formula	functional	remark	result
a-Se₄₅Te₄₄Ge₁₁	r²SCAN+rVV10	a learned potential made the glass	density (d) 5.010 g/cc; Young's modulus 17.2 GPa; mean coordination number 2.31; average bond distance 2.564 Å; ΔE_form 0.000519 eV per atom
a-MgO-Al₂O₃-Sc₂O₃ (molar ratio 74.2:22:3.8)	a learned potential	-	mass per unit volume 2.987 g/cc; number density n 86.69 atoms/nm³; mean cation coordination number 4.685
a-Se₃₈.₁Te₂₆.₄As₂₄Ge₁₁.₅	a learned potential	-	mass per unit volume 4.624 g/cc; number density n 30.89 atoms/nm³; mean coordination number 2.503
a-S₄₀Te₃₂Ge₂₈	r²SCAN+rVV10	a learned potential made the glass	density (d) 3.968 g/cc; Young's modulus 18.3 GPa; mean coordination number 2.57; average bond distance 2.406 Å; ΔE_form -0.140 eV per atom
Fe₈₈P₁₂ metallic glass	r²SCAN	a learned potential made the glass	density (d) 7.288 g/cc; mean coordination number 12.4; average bond distance 2.575 Å; ΔE_form -0.0144 eV per atom
amorphous Al40.5Si34.5Y15Ti10 oxide	a learned potential	-	mass per unit volume 3.072 g/cc; number density n 75.98 atoms/nm³; mean cation coordination number 4.637
Fe₇₅P₂₅ metallic glass	r²SCAN	a learned potential made the glass	density (d) 7.026 g/cc; mean coordination number 12.1; average bond distance 2.551 Å; ΔE_form -0.150 eV per atom
a-Al₂O₃-La₂O₃-SiO₂-Ta₂O₅ (molar ratio 34.2:21.9:31.2:12.7)	a learned potential	-	mass per unit volume 4.713 g/cc; number density n 72.56 atoms/nm³; mean cation coordination number 5.269
a-Si₀.₅₆La₀.₃₆Al₀.₀₈O₁.₄₁N₀.₂₅	r²SCAN+rVV10	a learned potential made the glass	density (d) 4.294 g/cc; Young's modulus 93.2 GPa; mean cation coordination number 5.21; average bond distance 2.115 Å; ΔE_form -3.02 eV per atom
amorphous Fe46Ni41Hf13	r²SCAN	a learned potential made the glass	density (d) 9.617 g/cc; mean coordination number 12.5; average bond distance 2.615 Å; ΔE_form -0.0635 eV per atom
a-Ta₀.₄₅Si₀.₃₅La₀.₂O₁.₀₆N₀.₇₁	a learned potential	-	mass per unit volume 6.221 g/cc; number density n 71.10 atoms/nm³; mean cation coordination number 5.308
a-ZnO-SiO₂-GeO₂ (molar ratio 57:30:13)	r²SCAN+rVV10	a learned potential made the glass	density (d) 4.228 g/cc; Young's modulus 81.0 GPa; mean cation coordination number 4.20; average bond distance 1.856 Å; ΔE_form -2.11 eV per atom